First-principles data

CuCrO2 (P63/mmc), spins up-up-down-down by WC → magnetic moment per atom 0.00 μ_B/atom
Fe3Au2 (P4/mmm) by SCAN+rVV10 → magnetic moment per atom 1.78 μ_B/atom
MnAsS4 (C2/m), spins up-up-down by rev-vdW-DF2 → magnetic moment per atom 0.12 μ_B/atom
Pb4Fe4LaCa (P4/mmm, #123) by DFT (r2SCAN) → magnetic moment per atom 1.17 μ_B/atom